alpha-elemental tin
functional: vdW-DF-cx
mean density of states in a window of roughly ±0.4 eV centred on EF: 0.088 states/eV per atom

Hf5Rh4Zn (P4/mmm)
functional: r2SCAN meta-GGA
mean density of states in a window of roughly ±0.4 eV centred on EF: 0.701 states/eV per atom

Be12Fe (I4/mmm), copper-on-iron substitution, 1/4 substitution
functional: DFT (PBEsol)
mean density of states in a window of roughly ±0.4 eV centred on EF: 0.173 states/eV per atom

Zr5Co2Ga (I4/mcm), aluminum-on-gallium substitution, 1/4 substitution
functional: DFT-LDA
mean density of states in a window of roughly ±0.4 eV centred on EF: 1.212 states/eV per atom